Computed values

When the (010) surface of Zr6C2O in Pnnm (11.3 Å film) is calculated with DFT (LDA) (remark: doubtful: it includes the strain energy of another functional's geometry), the surface energy per unit area is 2.44 J m-2.